DFT results

| formula | symmetry | system | theory | remark | volume [Å³ per atom] |
|---|---|---|---|---|---|
| NaLaVO4 | P4/nmm | -0.75% uniaxial strain along [001] | HSE12 | not the ground state | 12.7 |